{"formula": "alpha-Al2O3", "case": "Y on the Al site complexed with a H interstitial, charge -1", "xc": "r2SCAN", "remark": "such values missed their lab check", "initial-state O 1s BE shift vs. the perfect crystal (avg. of 3 atoms, 2.0 Å from defect center) [eV]": -0.81, "initial-state O 1s BE shift vs. the perfect crystal (avg. of 3 atoms, 2.7 Å from defect center) [eV]": -0.62, "initial-state O 1s BE shift vs. the perfect crystal (avg. of 3 atoms, 3.0 Å from defect center) [eV]": -0.63}
{"formula": "rhombohedral LaAlO3", "sg": "R-3c", "case": "Ca on La's site next to Mg on Al's site, charge 0", "xc": "r2SCAN", "remark": "such values missed their lab check", "initial-state O 1s core-level binding energy shift relative to the pristine crystal for an atom 1.6 Å from the defect center [eV]": -0.48, "initial-state O 1s core-level binding energy shift relative to the pristine crystal for an atom 1.7 Å from the defect center [eV]": 2.96, "initial-state O 1s core-level binding energy shift relative to the pristine crystal for an atom 1.9 Å from the defect center [eV]": -0.56, "initial-state O 1s core-level binding energy shift relative to the pristine crystal for an atom 2.4 Å from the defect center [eV]": 2.94, "initial-state O 1s core-level binding energy shift relative to the pristine crystal for an atom 2.9 Å from the defect center [eV]": -0.19, "initial-state O 1s core-level binding energy shift relative to the pristine crystal for an atom 3.0 Å from the defect center [eV]": -0.13}
{"formula": "monoclinic ZrO2", "case": "Ga on the Zr site complexed with La on the Zr site, charge -2", "xc": "r2SCAN", "remark": "such values missed their lab check", "initial-state O 1s core-level binding energy shift relative to the pristine crystal for an atom 3.2 Å from the defect center (higher value of 2 inequivalent site types at that distance) [eV]": -0.38, "initial-state O 1s core-level binding energy shift relative to the pristine crystal for an atom 3.3 Å from the defect center [eV]": -0.60, "initial-state O 1s core-level binding energy shift relative to the pristine crystal for an atom 3.4 Å from the defect center [eV]": -1.07, "initial-state O 1s core-level binding energy shift relative to the pristine crystal for an atom 3.5 Å from the defect center [eV]": -0.38, "initial-state O 1s core-level binding energy shift relative to the pristine crystal for an atom 3.9 Å from the defect center [eV]": -0.23, "initial-state O 1s core-level binding energy shift relative to the pristine crystal for an atom 4.0 Å from the defect center [eV]": -0.52}
{"formula": "hexagonal La2O3", "case": "Sr on the La site complexed with Y on the La site, charge -1", "xc": "r2SCAN", "remark": "such values missed their lab check", "initial-state O 1s core-level binding energy shift relative to the pristine crystal for an atom 1.3 Å from the defect center [eV]": -0.37, "initial-state O 1s core-level binding energy shift relative to the pristine crystal for an atom 1.9 Å from the defect center [eV]": -0.23, "initial-state O 1s core-level binding energy shift relative to the pristine crystal for an atom 3.0 Å from the defect center [eV]": -0.16, "initial-state O 1s core-level binding-energy shift relative to the perfect crystal (single atom 3.1 Å from the defect center, lower value of the 2 inequivalent sites at that distance) [eV]": -0.29, "initial-state O 1s core-level binding energy shift relative to the pristine crystal for an atom 3.1 Å from the defect center (higher value of 2 inequivalent site types at that distance) [eV]": -0.17, "initial-state O 1s core-level binding energy shift relative to the pristine crystal for an atom 3.2 Å from the defect center [eV]": -0.26}
{"formula": "rutile TiO2", "sg": "P4_2/mnm, No. 136", "case": "Ga on the Ti site complexed with an O vacancy, charge +1", "xc": "r2SCAN", "remark": "such values missed their lab check", "initial-state O 1s core-level binding energy shift relative to the pristine crystal for an atom 1.9 Å from the defect center [eV]": 0.10, "initial-state O 1s BE shift vs. the perfect crystal (avg. of 2 atoms, 2.1 Å from defect center) [eV]": 0.01, "initial-state O 1s core-level binding energy shift relative to the pristine crystal for an atom 2.3 Å from the defect center [eV]": -0.03, "oxygen 1s initial-state chemical shift in binding energy, referenced to the perfect lattice and averaged over the 4 atoms in the lower-valued of 2 distinct sets lying 3.0 Å from the centre of the defect [eV]": -0.01, "initial-state O 1s core-level binding energy shift relative to the pristine crystal for an atom 3.0 Å from the defect center (higher value of 2 inequivalent site types at that distance) [eV]": 0.02, "initial-state O 1s BE shift vs. the perfect crystal (avg. of 2 atoms, 3.7 Å from defect center) [eV]": 0.02}
{"formula": "ordered Hf0.5Zr0.5O2", "sg": "Pc, No. 7", "case": "Al on the Zr site complexed with Y on the Zr site, polar orthorhombic phase, Hf and Zr in alternate (001) planes, charge 0", "xc": "r2SCAN", "remark": "such values missed their lab check", "initial-state O 1s core-level binding energy shift relative to the pristine crystal for an atom 4.3 Å from the defect center [eV]": -0.56}
{"formula": "β-Ga2O3", "case": "Zn on the Ga site complexed with Zr on the Ga site, charge 0, on the Ga site with 6 O at 1.94 to 2.07 Å", "xc": "r2SCAN", "remark": "such values missed their lab check", "initial-state O 1s core-level binding energy shift relative to the pristine crystal for an atom 3.3 Å from the defect center [eV]": -0.48, "initial-state O 1s core-level binding-energy shift relative to the perfect crystal (single atom 3.4 Å from the defect center, lower value of the 2 inequivalent sites at that distance) [eV]": -0.36, "initial-state O 1s core-level binding energy shift relative to the pristine crystal for an atom 3.4 Å from the defect center (higher value of 2 inequivalent site types at that distance) [eV]": 0.26, "initial-state O 1s core-level binding energy shift relative to the pristine crystal for an atom 3.5 Å from the defect center [eV]": 0.02, "initial-state O 1s core-level binding energy shift relative to the pristine crystal for an atom 3.7 Å from the defect center [eV]": 0.22}
{"formula": "monoclinic HfO2", "sg": "P2_1/c, No. 14", "case": "La on the Hf site complexed with S on the O site, charge -1, on the O site with 3 Hf at 2.04 to 2.14 Å", "xc": "r2SCAN", "remark": "such values missed their lab check", "initial-state O 1s core-level binding-energy shift relative to the perfect crystal (single atom 2.3 Å from the defect center, lower value of the 2 inequivalent sites at that distance) [eV]": -0.47, "oxygen 1s initial-state chemical shift in binding energy, referenced to the perfect lattice and averaged over the 2 atoms in the higher-valued of 2 distinct sets lying 2.3 Å from the centre of the defect [eV]": -0.41, "initial-state O 1s core-level binding energy shift relative to the pristine crystal for an atom 2.8 Å from the defect center [eV]": -0.51, "initial-state O 1s core-level binding energy shift relative to the pristine crystal for an atom 3.0 Å from the defect center [eV]": -0.34, "initial-state O 1s BE shift vs. the perfect crystal (avg. of 3 atoms, 3.5 Å from defect center) [eV]": -0.33, "initial-state O 1s core-level binding energy shift relative to the pristine crystal for an atom 3.6 Å from the defect center [eV]": -0.45}
{"formula": "cubic Y2O3", "sg": "Ia-3, No. 206", "case": "Al on the Y site complexed with an Y vacancy, charge -3, on the Y site with 6 O at 2.28 Å and the Y site with 6 O at 2.25 to 2.33 Å", "xc": "r2SCAN", "remark": "such values missed their lab check", "initial-state O 1s core-level binding energy shift relative to the pristine crystal for an atom 3.5 Å from the defect center [eV]": -0.47, "initial-state O 1s core-level binding energy shift relative to the pristine crystal for an atom 3.9 Å from the defect center [eV]": -1.45, "initial-state O 1s core-level binding energy shift relative to the pristine crystal for an atom 4.1 Å from the defect center [eV]": -1.42, "initial-state O 1s core-level binding energy shift relative to the pristine crystal for an atom 4.2 Å from the defect center [eV]": -1.39}
{"formula": "alpha-quartz GeO2", "sg": "P3_121, No. 152", "case": "Hf on the Ge site complexed with Si on the Ge site, charge 0", "xc": "r2SCAN", "remark": "such values missed their lab check", "initial-state O 1s core-level binding-energy shift relative to the perfect crystal (single atom 2.9 Å from the defect center, highest value among 3 inequivalent sites at that distance) [eV]": 0.12, "initial-state O 1s core-level binding energy shift relative to the pristine crystal for an atom 3.2 Å from the defect center [eV]": -0.56, "initial-state Ge 2p core-level binding energy shift relative to the pristine crystal for an atom 3.5 Å from the defect center [eV]": 0.08, "initial-state Ge 2p core-level binding-energy shift relative to the perfect crystal (single atom 3.8 Å from the defect center, lower value of the 2 inequivalent sites at that distance) [eV]": -0.14, "initial-state Ge 2p core-level binding energy shift relative to the pristine crystal for an atom 3.8 Å from the defect center (higher value of 2 inequivalent site types at that distance) [eV]": -0.02, "initial-state Ge 2p core-level binding energy shift relative to the pristine crystal for an atom 4.1 Å from the defect center [eV]": -0.15}
{"formula": "bixbyite In2O3", "case": "Ge on the In site complexed with Mg on the In site, charge 0, on the In site with 6 O at 2.18 Å and the In site with 6 O at 2.13 to 2.23 Å", "xc": "r2SCAN", "remark": "such values missed their lab check", "initial-state O 1s core-level binding energy shift relative to the pristine crystal for an atom 1.3 Å from the defect center [eV]": -0.12, "initial-state O 1s core-level binding energy shift relative to the pristine crystal for an atom 1.4 Å from the defect center [eV]": -0.15, "initial-state O 1s core-level binding energy shift relative to the pristine crystal for an atom 2.5 Å from the defect center [eV]": 0.21, "oxygen 1s initial-state chemical shift in binding energy, referenced to the perfect lattice and averaged over the 2 atoms in the lower-valued of 2 distinct sets lying 2.7 Å from the centre of the defect [eV]": -0.37, "initial-state O 1s core-level binding energy shift relative to the pristine crystal for an atom 2.7 Å from the defect center (higher value of 2 inequivalent site types at that distance) [eV]": 0.22, "initial-state O 1s core-level binding energy shift relative to the pristine crystal for an atom 3.1 Å from the defect center [eV]": -0.37}
{"formula": "hafnon (HfSiO4)", "case": "F on the O site complexed with a Si-on-Hf antisite defect, charge +1", "xc": "r2SCAN", "remark": "such values missed their lab check", "initial-state O 1s core-level binding energy shift relative to the pristine crystal for an atom 1.8 Å from the defect center [eV]": 0.88, "initial-state O 1s BE shift vs. the perfect crystal (avg. of 2 atoms, 2.0 Å from defect center) [eV]": 1.02, "initial-state O 1s core-level binding energy shift relative to the pristine crystal for an atom 2.6 Å from the defect center [eV]": -0.68, "initial-state O 1s core-level binding energy shift relative to the pristine crystal for an atom 2.8 Å from the defect center [eV]": 1.25, "initial-state O 1s core-level binding energy shift relative to the pristine crystal for an atom 2.9 Å from the defect center [eV]": 1.41, "initial-state O 1s BE shift vs. the perfect crystal (avg. of 2 atoms, 3.3 Å from defect center) [eV]": 0.35}
{"formula": "zircon-type ZrSiO4", "case": "F on the O site complexed with La on the Zr site, charge 0", "xc": "r2SCAN", "remark": "such values missed their lab check", "oxygen 1s initial-state chemical shift in binding energy, referenced to the perfect lattice and averaged over the 2 atoms in the lower-valued of 2 distinct sets lying 3.5 Å from the centre of the defect [eV]": 0.30, "initial-state O 1s core-level binding energy shift relative to the pristine crystal for an atom 3.5 Å from the defect center (higher value of 2 inequivalent site types at that distance) [eV]": 0.36}